Computed values

formula  symmetry  case  theory  result
Hf3ZrPt4Ga2Bi2  C2, no. 5  -  DFT (PBEsol)  hole mass (harmonic mean over directions) 0.398 m_e; energy of mixing from Zr2Pt2GaBi and Hf2Pt2GaBi in the I-42d structure -0.440 meV/atom
Mg3Y3CuSi2  P-62m  neutral Mg-on-Si antisite, 27-atom cell  DFT (PBEsol)  density of states within about 0.4 eV of the Fermi level 0.450 states/eV per atom